H interstitial near the amorphous ZrO₂/amorphous Al₂O₃ interface, 1.6 Å inside a-ZrO₂ from interface 2, coordinated by 1 O (q = +1) or 2 Zr (q = -1) / hybrid DFT (HSE06) (remark: one site in one model; a metastable level; the H stays a proton, with its electrons on the stack's own atoms; its depth differs with its charge; this method missed its lab check; includes rebonding) / vertical level above valence band of amorphous ZrO2 (charge -1 to 0): 0.29 eV / relaxation energy after the vertical transition (charge -1 to 0): 1.97 eV / mass-weighted displacement ΔQ between the charge states (0/-1): 8.7 amu^½ Å